First-principles data

- tetragonal Ir5Rh4Co [P4/mmm]: DFT (r2SCAN) density of states within about 0.4 eV of the Fermi level 1.139 states/eV per atom, spin polarisation near the Fermi level -2.31 %, largest spin moment on one atom 1.925 μB